Calculated properties

orthorhombic HfCuAl in Imma by r²SCAN → DOS(EF) (with SOC) 0.55 per eV per atom, cohesive energy Ec including the spin-orbit interaction 4.91 eV/atom
tetragonal HfRuRh2B in P4/mmm by r²SCAN → DOS(EF) (with SOC) 0.62 per eV per atom, cohesive energy Ec including the spin-orbit interaction 6.47 eV/atom
IrPtCuAl in F-43m by r²SCAN → DOS(EF) (with SOC) 0.35 per eV per atom, cohesive energy Ec including the spin-orbit interaction 5.31 eV/atom
tetragonal Y3IrAu2 in P4/mmm by r²SCAN → DOS(EF) (with SOC) 0.57 per eV per atom
Mg4Pt7Ge6 in Im-3m by r²SCAN → DOS(EF) (with SOC) 0.22 per eV per atom
Hf2Mo3Si4 in P21/c by r²SCAN → DOS(EF) (with SOC) 0.58 per eV per atom
YTeS in Immm by r²SCAN+rVV10 → DOS(EF) (with SOC) 0.13 per eV per atom
Ca2Ni3Sn in R-3m by r²SCAN → DOS(EF) (with SOC) 0.58 per eV per atom
tetragonal BaAu2 in I41/amd by r²SCAN → DOS(EF) (with SOC) 0.41 per eV per atom
YPt3As in I4mm by r²SCAN → DOS(EF) (with SOC) 0.39 per eV per atom
tetragonal Ba2IrN in I-42d by r²SCAN+rVV10 → DOS(EF) (with SOC) 0.55 per eV per atom
tetragonal Ti2FeNiPt2Al2 in P-4m2 by r²SCAN → DOS(EF) (with SOC) 0.50 per eV per atom, cohesive energy Ec including the spin-orbit interaction 5.30 eV/atom
rhombohedral La2IrBr in R-3m by r²SCAN+rVV10 → DOS(EF) (with SOC) 0.32 per eV per atom
Ca3Sc2TaN6 in C2/m by r²SCAN → DOS(EF) (with SOC) 0.39 per eV per atom, cohesive energy Ec including the spin-orbit interaction 5.76 eV/atom
tetragonal IrZnGa4 in I4/mcm by r²SCAN → DOS(EF) (with SOC) 0.39 per eV per atom
orthorhombic FrLuCuS3 in Cmcm by r²SCAN+rVV10 → DOS(EF) (with SOC) 0.52 per eV per atom